Calculated properties

[rev-vdW-DF2//r2SCAN+rVV10] GaF3(01-12) with an extra GaF3 formula unit, reaction Ga(OCH3)* + F* + CH3OH(g) → Ga(OCH3)2* + HF(g) at the added Ga atom (originally bonded to 6 F), A = 2.01 nm² per surface cell (remark: not checked against measurements; a state may be metastable): energy of reaction for ligand uptake = -0.22 eV